First-principles data

## B2Co2N3Sc3 [I4/mmm]
DFT-r2SCAN results
density: 5.13 g/cm3

## BiCaIrO6 [P-31c]
DFT-r2SCAN results
density: 7.47 g/cm3

## lead molybdenum sulfide Chevrel phase
DFT-r2SCAN results
density: 5.99 g/cm3
measured: density = 6.18 g/cm³ (Chevrel)

## AlF4In [I4/mcm]
DFT-r2SCAN results
density: 4.41 g/cm3

## NH4Co(HCO2)Cl2 [C2/c]
r2SCAN+U+rVV10 results
density: 2.31 g/cm3

## Sr3Ti2O5F4 [I4/mmm]
DFT-r2SCAN results
density: 4.87 g/cm3

## BrC2N2NiRb [I4/mmm]
DFT-r2SCAN results
density: 3.19 g/cm3

## O6PScZn2 [C2/c]
DFT-r2SCAN results
density: 4.36 g/cm3

## F8K3Np [I4/mmm]
DFT-r2SCAN results
density: 4.13 g/cm3

## Ca2NiPt4Sb3 [P-4m2]
DFT-r2SCAN results
density: 10.1 g/cm3

## Ba4ErO12Ru3 [Cm]
DFT-r2SCAN results
density: 6.97 g/cm3

## Tl2AgNbS4 [Fddd]
r2SCAN+rVV10 results
density: 5.77 g/cm3

## cobalt niobate [P4_2/mnm]
r2SCAN+U results
density: 5.48 g/cm3
measured: CoNb2O6 (Pbcn): density = 5.56 g/cm³

## BiO6RuSb [P-31c]
DFT-r2SCAN results
density: 7.36 g/cm3

## F6K2Os [P-3m1]
DFT-r2SCAN results
density: 4.79 g/cm3

## BaAl2O4 [P212121]
DFT-r2SCAN results
density: 4.07 g/cm3
measured: BaAl2O4 (P63): density = 3.99 g/cm³

## CrO6SnSr2 [C2/m]
r2SCAN+U results
density: 6.00 g/cm3

## CoFe12Ge3 [Pm-3m]
DFT-r2SCAN results
density: 8.19 g/cm3

## Rh4TaTi5 [P4/mmm]
DFT-r2SCAN results
remark: elastically unstable
density: 9.06 g/cm3

## AuBaSeTe2Y [Cmcm]
r2SCAN+rVV10 results
density: 7.08 g/cm3

## BaBiCuP [P4/nmm]
r2SCAN+rVV10 results
density: 6.99 g/cm3

## MgZr4InC2 [P-6m2]
DFT-r2SCAN results
density: 5.83 g/cm3

## Ba6InMg2 [Fmmm]
DFT-r2SCAN results
density: 3.67 g/cm3

## Ba8FeNb6O24 [C2/m]
r2SCAN+U results
density: 6.29 g/cm3